Relaxed structures from a DFT study of interstitial Li at the C core of the basal 90° Shockley partial in SiC (P63mc)

They can include metastable forms and reference structures, such as a clean host or a free molecule. Learned potentials proposed many of the starting structures, and made any amorphous part.

The defect in the dipole's cell (C448LiSi448, charge -3), relaxed in r2SCAN:
897
Lattice="19.5304 -20.1947 -1.4829 17.7455 20.1947 1.5496 0 0 12.3107" pbc="T T T"
C 6.969 -2.986 -0.064
C 19.104 -17.973 0.012
Si 20.905 -17.352 0.008
C 20.991 -15.456 0.018
C 15.695 -15.423 0.02
Si 17.466 -14.805 0.021
Si 22.786 -14.841 0.019
C 17.504 -12.908 0.029
C 22.823 -12.93 0.033
Si 15.739 -12.277 0.029
Si 21.048 -12.293 0.032
C 10.43 -10.411 0.025
C 15.738 -10.395 0.036
C 21.057 -10.396 0.041
Si 13.963 -9.776 0.034
Si 19.276 -9.764 0.041
Si 24.623 -9.748 0.047
C 8.646 -7.941 0.003
C 13.942 -7.895 0.041
C 19.253 -7.867 0.049
Si 10.412 -7.331 0.023
Si 15.697 -7.257 0.048
C 10.396 -5.473 0.032
C 31.808 -5.318 0.047
Si 6.917 -4.844 -0.027
Si 28.179 -4.555 0.047
C 33.73 -2.815 0.033
C 28.168 -2.588 0.037
Si 5.279 -2.272 -0.048
Si 31.961 -2.143 0.03
Si 26.395 -12.316 0.05
C 26.403 -10.398 0.051
C 24.617 -7.833 0.052
C 29.971 -7.823 0.055
Si 21.026 -7.232 0.052
Si 26.401 -7.17 0.054
C 15.645 -5.374 0.061
C 20.97 -5.343 0.06
C 26.384 -5.254 0.058
Si 12.127 -4.799 0.058
Si 17.394 -4.727 0.063
Si 22.741 -4.69 0.061
C 12.063 -2.915 0.088
C 17.279 -2.836 0.075
C 22.619 -2.801 0.069
Si 10.286 -2.368 0.107
Si 15.484 -2.216 0.085
Si 20.799 -2.186 0.07
Si 26.21 -2.053 0.069
C 15.261 -0.331 0.108
C 20.566 -0.304 0.075
C 25.786 -0.225 0.109
Si 13.429 0.277 0.149
Si 18.775 0.321 0.079
Si 24.03 0.359 0.082
C 9.857 -0.541 0.372
C 8.234 -0.542 1.116
Si 7.86 -2.379 1.44
Si 7.765 -7.344 1.539
C 7.773 -5.491 1.522
C 4.4 -2.896 1.498
Si 2.68 -2.226 1.499
C 2.856 -0.329 1.494
C 29.655 -0.185 1.515
Si 4.666 0.28 1.47
Si 31.412 0.381 1.544
C 4.924 2.177 1.487
Si 6.768 2.771 1.48
C 6.822 4.681 1.515
Si 10.431 10.444 1.544
C 15.796 12.305 1.541
C 21.097 12.275 1.542
Si 17.579 12.927 1.539
Si 22.87 12.882 1.544
Si 12.239 12.98 1.538
C 22.896 14.748 1.532
C 17.631 14.815 1.529
Si 19.419 15.44 1.526
Si 14.091 15.486 1.527
C 19.522 17.331 1.515
Si 17.785 17.987 1.515
Si 18.244 -17.335 1.552
C 23.662 -15.476 1.562
C 18.335 -15.441 1.558
Si 14.834 -14.779 1.56
Si 20.116 -14.817 1.56
C 14.861 -12.892 1.567
C 20.158 -12.916 1.57
C 25.494 -12.946 1.586
Si 13.092 -12.272 1.566
Si 18.387 -12.286 1.57
Si 23.718 -12.301 1.578
C 13.088 -10.401 1.57
C 18.392 -10.396 1.578
C 23.729 -10.394 1.584
Si 11.312 -9.799 1.563
Si 16.616 -9.766 1.577
Si 21.946 -9.758 1.582
Si 27.294 -9.744 1.593
C 11.298 -7.931 1.563
C 16.59 -7.876 1.585
C 21.93 -7.855 1.589
C 27.296 -7.818 1.593
Si 13.051 -7.29 1.579
Si 18.355 -7.244 1.589
Si 23.71 -7.208 1.592
Si 29.078 -7.16 1.593
C 13.014 -5.416 1.593
C 18.297 -5.358 1.599
C 23.666 -5.314 1.598
C 29.089 -5.231 1.587
Si 9.532 -4.897 1.583
Si 14.749 -4.749 1.601
Si 20.058 -4.714 1.6
Si 30.92 -4.651 1.584
Si 25.447 -4.636 1.599
C 9.543 -3.066 1.631
C 14.647 -2.856 1.62
C 19.936 -2.823 1.607
C 30.997 -2.759 1.573
C 25.345 -2.747 1.607
Si 12.857 -2.255 1.637
Si 18.132 -2.201 1.612
Si 34.654 -2.186 1.572
Si 23.489 -2.149 1.607
Si 29.206 -2.023 1.565
C 17.922 -0.316 1.619
C 23.189 -0.28 1.618
C 34.865 -0.294 1.563
Si 16.115 0.308 1.633
Si 21.415 0.335 1.611
Si 36.654 0.327 1.566
C 10.515 2.09 1.628
C 15.949 2.203 1.613
C 21.251 2.229 1.599
C 31.593 2.277 1.559
C 26.43 2.384 1.595
Si 12.311 2.767 1.618
Si 17.712 2.836 1.602
Si 22.996 2.87 1.596
Si 33.358 2.879 1.562
Si 28.167 3.006 1.565
C 12.246 4.673 1.586
C 17.624 4.726 1.586
C 22.927 4.76 1.584
C 28.183 4.867 1.569
Si 8.633 5.285 1.559
Si 14.03 5.332 1.583
Si 19.39 5.363 1.583
Si 24.675 5.422 1.581
Si 29.95 5.445 1.57
C 8.643 7.22 1.552
C 13.998 7.24 1.568
C 19.346 7.256 1.57
C 24.648 7.299 1.573
C 29.958 7.322 1.576
Si 12.21 7.866 1.562
Si 17.566 7.878 1.568
Si 22.877 7.891 1.57
Si 28.182 7.92 1.573
C 12.209 9.779 1.55
C 17.552 9.767 1.556
C 22.86 9.765 1.559
Si 15.778 10.407 1.552
Si 21.092 10.392 1.555
Si 26.399 10.387 1.563
C 12.567 -0.374 1.71
Si 26.644 0.512 1.663
Si 10.678 0.187 1.828
Si 7.463 0.204 2.775
C 5.585 -0.366 2.948
Si 6.928 -4.849 3.05
C 6.999 -2.978 3.005
Si 5.313 -2.261 3.011
Si 2.035 0.312 3.029
Si 28.794 0.533 3.042
C 7.684 2.106 2.994
C 2.235 2.208 3.032
Si 4.052 2.818 3.027
C 19.102 -17.97 3.089
Si 20.901 -17.349 3.089
C 20.989 -15.453 3.098
C 15.695 -15.422 3.098
Si 17.466 -14.804 3.099
Si 22.784 -14.838 3.105
C 17.504 -12.908 3.107
C 22.822 -12.929 3.116
Si 15.739 -12.278 3.107
Si 21.047 -12.293 3.112
Si 26.395 -12.317 3.13
C 10.432 -10.412 3.102
C 15.738 -10.396 3.114
C 21.057 -10.396 3.119
C 26.403 -10.399 3.13
Si 13.963 -9.778 3.111
Si 19.276 -9.763 3.119
Si 24.623 -9.749 3.125
C 8.648 -7.949 3.082
C 13.941 -7.897 3.117
C 19.253 -7.867 3.126
C 24.617 -7.833 3.13
C 29.971 -7.822 3.133
Si 10.418 -7.348 3.106
Si 15.697 -7.259 3.124
Si 21.026 -7.232 3.129
Si 26.401 -7.17 3.132
C 10.408 -5.499 3.12
C 15.646 -5.375 3.136
C 20.97 -5.343 3.136
C 26.383 -5.254 3.135
C 31.807 -5.319 3.124
Si 12.136 -4.813 3.138
Si 17.395 -4.728 3.139
Si 22.741 -4.69 3.138
Si 28.178 -4.555 3.125
C 17.281 -2.836 3.149
C 22.62 -2.801 3.145
C 33.726 -2.816 3.111
C 28.168 -2.588 3.115
Si 20.8 -2.186 3.145
Si 26.21 -2.053 3.147
Si 31.958 -2.143 3.108
C 20.569 -0.305 3.148
C 32.243 -0.262 3.087
Si 18.781 0.321 3.15
Si 34.02 0.347 3.096
C 18.614 2.215 3.14
C 34.208 2.241 3.101
C 23.863 2.257 3.137
C 29.011 2.4 3.098
Si 9.55 2.688 3.127
Si 15.033 2.818 3.147
Si 20.367 2.849 3.136
Si 30.763 2.935 3.1
Si 25.577 2.951 3.133
C 9.536 4.626 3.111
C 14.947 4.711 3.125
C 20.284 4.738 3.123
C 25.551 4.826 3.121
C 30.818 4.818 3.108
Si 5.935 5.331 3.055
Si 11.329 5.297 3.118
Si 16.721 5.353 3.121
Si 22.042 5.378 3.121
Si 27.307 5.458 3.11
C 11.317 7.221 3.103
C 16.678 7.251 3.108
C 22.002 7.266 3.11
C 27.299 7.326 3.111
Si 9.537 7.868 3.091
Si 14.892 7.873 3.105
Si 20.228 7.88 3.107
Si 25.526 7.909 3.11
C 9.54 9.79 3.083
C 14.885 9.771 3.092
C 20.21 9.763 3.096
C 25.515 9.774 3.103
Si 13.107 10.419 3.088
Si 18.441 10.4 3.092
Si 23.742 10.383 3.098
C 13.124 12.327 3.078
C 18.454 12.293 3.08
C 23.74 12.255 3.086
Si 14.916 12.944 3.077
Si 20.231 12.911 3.079
C 14.967 14.836 3.068
C 20.276 14.794 3.067
Si 22.055 15.411 3.064
Si 16.766 15.46 3.066
C 16.877 17.355 3.056
C 12.081 -2.929 3.172
Si 10.312 -2.401 3.199
Si 15.487 -2.218 3.157
C 15.265 -0.332 3.177
C 25.784 -0.225 3.187
Si 13.436 0.277 3.216
Si 24.029 0.359 3.16
C 13.26 2.172 3.16
C 9.898 -0.568 3.485
C 8.305 -0.554 4.192
Si 7.888 -2.384 4.522
C 2.914 -0.327 4.544
Si 4.754 0.276 4.518
Si 6.787 2.759 4.544
Si 18.244 -17.337 4.63
C 18.334 -15.442 4.637
Si 14.834 -14.779 4.638
Si 20.115 -14.819 4.64
C 14.862 -12.892 4.645
C 20.157 -12.917 4.649
Si 13.093 -12.274 4.644
Si 18.387 -12.287 4.648
C 13.09 -10.403 4.649
Si 11.314 -9.804 4.644
C 11.302 -7.94 4.646
Si 7.766 -7.347 4.617
C 7.777 -5.491 4.601
C 4.424 -2.884 4.559
Si 2.698 -2.223 4.568
Si 34.653 -2.186 4.646
Si 29.205 -2.023 4.644
C 34.863 -0.293 4.633
C 29.653 -0.184 4.595
Si 36.652 0.33 4.631
Si 31.41 0.382 4.623
C 4.945 2.173 4.555
C 31.592 2.277 4.638
Si 33.358 2.88 4.641
Si 28.167 3.005 4.643
C 6.83 4.672 4.588
C 28.183 4.867 4.647
Si 8.637 5.287 4.636
Si 29.95 5.445 4.648
C 8.644 7.22 4.63
C 14 7.242 4.645
C 19.347 7.257 4.648
Si 12.212 7.868 4.639
Si 17.568 7.879 4.644
Si 22.877 7.889 4.648
C 12.21 9.78 4.627
C 17.553 9.769 4.633
C 22.86 9.762 4.638
Si 10.432 10.444 4.621
Si 15.779 10.408 4.629
Si 21.093 10.392 4.633
Si 26.4 10.381 4.642
C 15.797 12.307 4.618
C 21.099 12.277 4.62
Si 17.581 12.928 4.617
Si 22.872 12.883 4.62
Si 12.239 12.98 4.615
C 17.634 14.816 4.606
C 22.903 14.756 4.605
Si 19.423 15.444 4.603
Si 14.089 15.486 4.605
C 19.53 17.337 4.59
Si 17.79 17.989 4.592
C 17.976 19.886 4.585
C 25.498 -12.956 4.665
Si 23.72 -12.304 4.657
C 18.392 -10.396 4.656
C 23.731 -10.396 4.662
Si 16.616 -9.766 4.655
Si 21.947 -9.759 4.66
Si 27.294 -9.743 4.67
C 16.59 -7.876 4.662
C 21.93 -7.856 4.667
C 27.296 -7.817 4.671
Si 13.054 -7.296 4.658
Si 18.355 -7.245 4.666
Si 23.709 -7.208 4.67
Si 29.078 -7.159 4.67
C 13.022 -5.424 4.672
C 18.298 -5.358 4.675
C 23.666 -5.314 4.676
C 29.089 -5.231 4.665
Si 9.54 -4.912 4.665
Si 14.756 -4.753 4.679
Si 20.059 -4.715 4.676
Si 30.919 -4.651 4.662
Si 25.446 -4.636 4.677
C 9.561 -3.084 4.715
C 14.663 -2.86 4.697
C 19.939 -2.824 4.683
C 30.997 -2.759 4.651
C 25.345 -2.747 4.685
Si 12.88 -2.261 4.715
Si 18.138 -2.203 4.685
Si 23.488 -2.149 4.685
C 17.936 -0.317 4.688
C 23.187 -0.28 4.696
Si 16.14 0.309 4.696
Si 21.412 0.334 4.689
Si 26.643 0.512 4.741
C 10.534 2.086 4.694
C 15.958 2.204 4.683
C 21.25 2.229 4.677
C 26.43 2.384 4.673
Si 12.325 2.771 4.689
Si 17.717 2.838 4.677
Si 22.995 2.87 4.674
C 12.252 4.676 4.662
C 17.627 4.728 4.662
C 22.927 4.759 4.662
Si 14.035 5.335 4.66
Si 19.392 5.364 4.659
Si 24.675 5.421 4.659
C 24.649 7.298 4.65
C 29.958 7.321 4.653
Si 28.183 7.919 4.651
C 12.61 -0.374 4.782
Si 10.735 0.179 4.91
Si 7.514 0.207 5.885
C 5.623 -0.375 6.032
Si 6.935 -4.843 6.131
C 7.015 -2.966 6.08
Si 5.323 -2.267 6.092
Si 2.026 0.313 6.069
Si 28.793 0.533 6.122
C 7.719 2.103 6.059
C 2.246 2.207 6.101
Si 4.076 2.799 6.11
C 4.14 4.706 6.125
Si 5.944 5.314 6.135
C 14.967 14.836 6.145
C 20.283 14.798 6.142
Si 22.064 15.417 6.138
Si 16.766 15.461 6.142
C 16.875 17.355 6.128
C 19.106 -17.975 6.165
Si 20.908 -17.36 6.162
C 20.992 -15.46 6.175
C 15.695 -15.423 6.176
Si 17.465 -14.805 6.177
Si 22.786 -14.843 6.18
C 17.504 -12.909 6.185
C 22.822 -12.932 6.192
Si 15.739 -12.278 6.185
Si 21.048 -12.294 6.19
Si 26.397 -12.316 6.205
C 10.432 -10.412 6.182
C 15.739 -10.396 6.192
C 21.057 -10.397 6.197
C 26.404 -10.398 6.207
Si 13.964 -9.778 6.19
Si 19.276 -9.764 6.196
Si 24.624 -9.749 6.203
C 8.649 -7.948 6.161
C 13.942 -7.898 6.198
C 19.253 -7.867 6.204
C 24.618 -7.833 6.208
C 29.972 -7.822 6.21
Si 10.42 -7.351 6.187
Si 15.699 -7.26 6.203
Si 21.026 -7.233 6.207
Si 26.401 -7.169 6.21
C 10.415 -5.502 6.202
C 15.65 -5.378 6.215
C 20.97 -5.343 6.214
C 26.383 -5.254 6.213
C 31.808 -5.318 6.202
Si 12.146 -4.82 6.216
Si 17.399 -4.73 6.216
Si 22.741 -4.69 6.216
Si 28.178 -4.555 6.203
C 12.108 -2.942 6.246
C 17.293 -2.839 6.226
C 22.619 -2.801 6.223
C 33.728 -2.815 6.188
C 28.168 -2.588 6.193
Si 15.505 -2.221 6.232
Si 20.799 -2.186 6.224
Si 26.209 -2.053 6.225
Si 31.959 -2.143 6.186
C 15.316 -0.334 6.237
C 20.566 -0.305 6.228
C 32.246 -0.262 6.165
Si 18.776 0.32 6.23
Si 34.026 0.346 6.173
Si 24.027 0.359 6.238
C 13.287 2.179 6.226
C 18.611 2.215 6.219
C 34.208 2.24 6.179
C 23.862 2.257 6.215
C 29.01 2.4 6.176
Si 9.586 2.697 6.194
Si 15.049 2.826 6.219
Si 20.366 2.849 6.214
Si 30.762 2.935 6.178
Si 25.577 2.951 6.211
C 9.548 4.632 6.185
C 14.956 4.718 6.201
C 20.283 4.737 6.201
C 25.551 4.826 6.199
C 30.818 4.818 6.186
Si 11.339 5.305 6.194
Si 16.727 5.357 6.198
Si 22.042 5.377 6.199
Si 27.307 5.458 6.188
C 11.321 7.227 6.18
C 16.681 7.254 6.185
C 22.002 7.266 6.188
C 27.3 7.326 6.189
Si 9.539 7.87 6.168
Si 14.896 7.877 6.181
Si 20.228 7.88 6.185
Si 25.526 7.908 6.189
C 9.541 9.791 6.16
C 14.886 9.774 6.169
C 20.21 9.764 6.174
C 25.515 9.772 6.182
Si 13.108 10.422 6.164
Si 18.442 10.401 6.17
Si 23.742 10.382 6.175
C 13.124 12.329 6.155
C 18.456 12.294 6.158
C 23.741 12.254 6.161
Si 14.916 12.945 6.155
Si 20.234 12.913 6.156
Si 10.347 -2.413 6.272
C 25.783 -0.225 6.264
Si 13.522 0.285 6.26
C 9.999 -0.58 6.532
C 8.473 -0.545 7.235
C 4.4 -2.918 7.608
Si 7.893 -2.362 7.607
Si 2.689 -2.224 7.629
C 2.845 -0.33 7.572
Si 4.694 0.227 7.601
C 4.979 2.143 7.645
Si 6.852 2.723 7.623
C 17.968 19.887 7.637
Si 18.246 -17.34 7.705
C 18.335 -15.444 7.714
Si 14.834 -14.779 7.716
Si 20.116 -14.821 7.715
C 25.498 -12.955 7.737
C 14.861 -12.892 7.723
C 20.157 -12.919 7.726
Si 13.093 -12.273 7.722
Si 18.387 -12.287 7.726
Si 23.72 -12.303 7.732
C 13.09 -10.402 7.727
C 18.393 -10.397 7.733
C 23.73 -10.396 7.739
Si 11.314 -9.801 7.724
Si 16.616 -9.766 7.733
Si 21.947 -9.759 7.738
Si 27.295 -9.743 7.747
C 11.302 -7.935 7.73
C 16.591 -7.876 7.742
C 21.93 -7.856 7.745
C 27.297 -7.817 7.748
Si 7.767 -7.341 7.695
Si 13.055 -7.294 7.739
Si 18.355 -7.245 7.745
Si 23.709 -7.208 7.747
Si 29.078 -7.159 7.748
C 7.779 -5.488 7.679
C 29.09 -5.231 7.743
Si 9.541 -4.902 7.743
Si 30.92 -4.651 7.74
C 30.998 -2.759 7.729
Si 34.658 -2.186 7.723
Si 29.206 -2.023 7.721
C 34.872 -0.294 7.709
C 29.655 -0.184 7.673
Si 36.665 0.325 7.704
Si 31.413 0.381 7.701
C 10.594 2.113 7.746
C 31.592 2.277 7.715
Si 33.358 2.879 7.718
Si 28.167 3.006 7.721
C 6.848 4.651 7.673
C 12.271 4.694 7.737
C 17.626 4.727 7.741
C 22.926 4.759 7.74
C 28.183 4.867 7.725
Si 8.649 5.291 7.711
Si 14.046 5.344 7.736
Si 19.392 5.363 7.738
Si 24.675 5.421 7.737
Si 29.95 5.445 7.726
C 8.647 7.223 7.707
C 14.006 7.248 7.722
C 19.346 7.257 7.726
C 24.649 7.298 7.729
C 29.958 7.321 7.731
Si 12.218 7.875 7.715
Si 17.568 7.879 7.723
Si 22.877 7.89 7.726
Si 28.183 7.919 7.73
C 12.211 9.784 7.704
C 17.553 9.769 7.711
C 22.86 9.764 7.716
Si 10.433 10.446 7.699
Si 15.779 10.408 7.707
Si 21.093 10.393 7.711
Si 26.4 10.382 7.721
C 15.797 12.307 7.695
C 21.1 12.278 7.697
Si 17.581 12.928 7.694
Si 22.874 12.884 7.696
Si 12.239 12.98 7.693
C 17.633 14.816 7.681
C 22.91 14.754 7.677
Si 19.422 15.444 7.676
Si 14.09 15.486 7.682
C 19.528 17.336 7.651
Si 17.79 17.99 7.658
C 13.025 -5.421 7.755
C 18.299 -5.358 7.755
C 23.665 -5.313 7.753
Si 14.762 -4.755 7.758
Si 20.059 -4.715 7.755
Si 25.446 -4.636 7.755
C 9.565 -3.076 7.783
C 14.681 -2.865 7.774
C 19.938 -2.824 7.763
C 25.344 -2.747 7.763
Si 12.91 -2.264 7.782
Si 18.136 -2.203 7.768
Si 23.487 -2.149 7.763
C 12.75 -0.373 7.802
C 17.93 -0.318 7.775
C 23.186 -0.28 7.775
Si 16.13 0.308 7.788
Si 21.411 0.334 7.768
Si 26.644 0.512 7.817
C 15.952 2.203 7.767
C 21.249 2.229 7.755
C 26.43 2.384 7.75
Si 12.36 2.796 7.756
Si 17.714 2.837 7.758
Si 22.995 2.87 7.752
Si 10.98 0.213 7.862
C 6.974 -2.957 9.139
C 5.18 -0.505 9.137
Si 8.503 0.149 9.06
C 7.874 2.112 9.147
C 19.107 -17.977 9.242
Si 20.908 -17.362 9.237
C 8.649 -7.942 9.239
Si 6.924 -4.823 9.198
Si 5.245 -2.281 9.163
C 32.25 -0.262 9.242
Si 2.041 0.294 9.155
Si 34.03 0.345 9.249
Si 28.795 0.533 9.2
C 2.25 2.193 9.179
Si 4.076 2.793 9.173
C 4.142 4.703 9.197
Si 5.944 5.317 9.2
Si 9.543 7.872 9.245
C 9.542 9.792 9.238
C 14.886 9.774 9.248
Si 13.108 10.421 9.244
Si 18.441 10.4 9.248
C 13.125 12.329 9.234
C 18.453 12.292 9.235
C 23.741 12.259 9.24
Si 14.916 12.945 9.232
Si 20.23 12.911 9.233
C 14.968 14.837 9.222
C 20.275 14.791 9.216
Si 22.055 15.407 9.204
Si 16.768 15.461 9.218
C 16.881 17.356 9.203
C 20.993 -15.461 9.25
C 15.695 -15.423 9.253
Si 17.466 -14.806 9.254
Si 22.787 -14.843 9.251
C 17.504 -12.909 9.263
C 22.823 -12.932 9.267
Si 15.739 -12.278 9.263
Si 21.048 -12.294 9.266
Si 26.397 -12.316 9.281
C 10.431 -10.411 9.26
C 15.739 -10.396 9.27
C 21.057 -10.397 9.274
C 26.404 -10.399 9.283
Si 13.964 -9.777 9.269
Si 19.276 -9.764 9.274
Si 24.623 -9.748 9.28
C 13.943 -7.897 9.277
C 19.253 -7.867 9.282
C 24.618 -7.833 9.285
C 29.972 -7.822 9.288
Si 10.417 -7.336 9.268
Si 15.699 -7.259 9.283
Si 21.026 -7.232 9.285
Si 26.401 -7.169 9.287
C 10.409 -5.483 9.284
C 15.649 -5.376 9.297
C 20.97 -5.343 9.293
C 26.384 -5.254 9.291
C 31.809 -5.318 9.28
Si 12.139 -4.8 9.291
Si 17.398 -4.729 9.297
Si 22.741 -4.69 9.294
Si 28.179 -4.555 9.281
C 12.096 -2.917 9.315
C 17.287 -2.837 9.309
C 22.619 -2.801 9.302
C 33.73 -2.815 9.265
C 28.168 -2.588 9.271
Si 10.338 -2.336 9.311
Si 15.496 -2.219 9.32
Si 20.798 -2.186 9.303
Si 26.21 -2.053 9.302
Si 31.962 -2.143 9.263
C 15.287 -0.333 9.343
C 20.565 -0.305 9.308
C 25.784 -0.225 9.342
Si 18.775 0.32 9.313
Si 24.028 0.359 9.316
C 13.267 2.176 9.319
C 18.61 2.215 9.299
C 34.21 2.239 9.255
C 23.863 2.256 9.292
C 29.011 2.4 9.254
Si 9.65 2.757 9.267
Si 15.038 2.82 9.306
Si 20.365 2.849 9.293
Si 30.763 2.935 9.256
Si 25.577 2.95 9.288
C 9.578 4.667 9.26
C 14.951 4.714 9.281
C 20.283 4.737 9.279
C 25.551 4.826 9.277
C 30.818 4.818 9.264
Si 11.358 5.323 9.272
Si 16.724 5.354 9.278
Si 22.042 5.377 9.277
Si 27.307 5.458 9.266
C 11.329 7.237 9.257
C 16.68 7.253 9.264
C 22.002 7.266 9.266
C 27.299 7.327 9.267
Si 14.895 7.877 9.261
Si 20.228 7.881 9.263
Si 25.526 7.909 9.267
C 20.21 9.764 9.252
C 25.515 9.774 9.261
Si 23.742 10.386 9.253
C 10.229 -0.448 9.371
Si 13.472 0.279 9.38
Li 6.401 0.84 9.496
C 7.721 -0.497 10.511
C 4.391 -2.919 10.735
Si 7.78 -2.299 10.69
Si 2.672 -2.24 10.729
C 2.788 -0.346 10.743
C 29.657 -0.185 10.749
Si 4.583 0.179 10.704
C 4.977 2.127 10.691
Si 6.857 2.784 10.733
C 6.846 4.679 10.736
C 19.532 17.334 10.731
Si 17.793 17.988 10.738
C 17.976 19.883 10.724
Si 18.246 -17.339 10.783
C 18.335 -15.444 10.791
Si 14.834 -14.779 10.793
Si 20.117 -14.821 10.791
C 14.861 -12.892 10.8
C 20.157 -12.919 10.802
C 25.497 -12.95 10.814
Si 13.093 -12.272 10.799
Si 18.388 -12.287 10.803
Si 23.719 -12.301 10.808
C 13.089 -10.401 10.805
C 18.393 -10.397 10.811
C 23.73 -10.394 10.816
Si 11.313 -9.799 10.8
Si 16.616 -9.766 10.811
Si 21.947 -9.758 10.815
Si 27.294 -9.743 10.825
C 11.301 -7.933 10.804
C 16.591 -7.876 10.82
C 21.93 -7.855 10.822
C 27.297 -7.818 10.826
Si 7.767 -7.328 10.77
Si 13.052 -7.288 10.815
Si 18.355 -7.244 10.823
Si 23.71 -7.208 10.825
Si 29.078 -7.16 10.826
C 7.773 -5.469 10.752
C 13.017 -5.413 10.83
C 18.298 -5.358 10.834
C 23.666 -5.313 10.831
C 29.09 -5.231 10.821
Si 9.523 -4.842 10.804
Si 14.752 -4.748 10.836
Si 20.058 -4.714 10.834
Si 30.921 -4.651 10.817
Si 25.446 -4.636 10.832
C 9.515 -2.978 10.831
C 19.937 -2.823 10.842
C 30.999 -2.759 10.806
C 25.345 -2.747 10.841
Si 18.133 -2.202 10.848
Si 34.658 -2.187 10.801
Si 23.488 -2.149 10.841
Si 29.207 -2.023 10.798
C 34.873 -0.295 10.789
Si 21.412 0.335 10.846
Si 36.665 0.323 10.787
Si 31.415 0.381 10.778
C 15.949 2.203 10.849
C 21.249 2.229 10.833
C 31.593 2.277 10.793
C 26.43 2.384 10.828
Si 17.712 2.837 10.837
Si 22.995 2.87 10.83
Si 33.359 2.878 10.795
Si 28.167 3.006 10.798
C 12.257 4.68 10.819
C 17.625 4.727 10.82
C 22.926 4.759 10.817
C 28.183 4.868 10.802
Si 8.655 5.296 10.789
Si 14.037 5.335 10.818
Si 19.391 5.363 10.816
Si 24.675 5.422 10.814
Si 29.95 5.445 10.803
C 8.648 7.225 10.784
C 14.002 7.243 10.801
C 19.346 7.256 10.804
C 24.648 7.299 10.806
C 29.958 7.322 10.809
Si 12.215 7.873 10.797
Si 17.567 7.878 10.801
Si 22.877 7.891 10.804
Si 28.182 7.92 10.807
C 12.211 9.783 10.785
C 17.552 9.767 10.789
C 22.86 9.765 10.794
Si 10.432 10.445 10.778
Si 15.779 10.408 10.786
Si 21.093 10.394 10.789
Si 26.4 10.387 10.799
C 15.796 12.306 10.774
C 21.098 12.278 10.775
Si 17.58 12.927 10.772
Si 22.871 12.891 10.775
Si 12.239 12.98 10.771
C 17.633 14.816 10.759
C 22.899 14.762 10.757
Si 19.424 15.441 10.753
Si 14.092 15.486 10.76
C 14.655 -2.856 10.856
Si 12.868 -2.249 10.871
C 12.595 -0.371 10.943
C 17.925 -0.317 10.856
C 23.188 -0.28 10.852
Si 16.122 0.308 10.875
Si 26.646 0.512 10.895
C 10.533 2.114 10.86
Si 12.326 2.773 10.855
Si 10.689 0.204 11.014
Si 7.27 0.209 12.062
Si 4.076 2.795 12.243
C 5.44 -0.379 12.26
C 32.25 -0.262 12.32
Si 2 0.307 12.274
Si 34.03 0.345 12.329
Si 28.795 0.533 12.275
C 7.669 2.111 12.264
C 2.243 2.201 12.258
C 34.21 2.239 12.333
C 29.011 2.4 12.331
Si 30.763 2.935 12.333
C 9.536 4.624 12.344
C 4.141 4.705 12.267
C 30.818 4.818 12.341
Si 5.94 5.327 12.283
Si 27.307 5.458 12.343
C 11.318 7.222 12.335
C 16.678 7.251 12.342
C 22.001 7.266 12.343
C 27.299 7.327 12.345
Si 9.538 7.87 12.326
Si 14.893 7.874 12.339
Si 20.228 7.88 12.341
Si 25.525 7.91 12.344
C 9.541 9.791 12.316
C 14.885 9.772 12.326
C 20.209 9.763 12.329
C 25.515 9.775 12.337
Si 13.107 10.421 12.322
Si 18.44 10.399 12.326
Si 23.743 10.389 12.33
C 13.124 12.328 12.312
C 18.452 12.291 12.313
C 23.742 12.263 12.317
Si 14.916 12.945 12.311
Si 20.228 12.91 12.312
C 14.968 14.837 12.3
C 20.271 14.79 12.299
Si 22.051 15.405 12.3
Si 16.768 15.461 12.297
C 16.882 17.355 12.284
C 13.259 2.173 12.402
C 18.611 2.215 12.377
C 23.863 2.256 12.37
Si 9.543 2.677 12.367
Si 15.031 2.818 12.385
Si 20.366 2.849 12.37
Si 25.578 2.95 12.366
C 14.947 4.711 12.36
C 20.283 4.737 12.357
C 25.551 4.826 12.354
Si 11.33 5.296 12.351
Si 16.721 5.353 12.356
Si 22.042 5.378 12.354
C 17.954 19.884 13.824
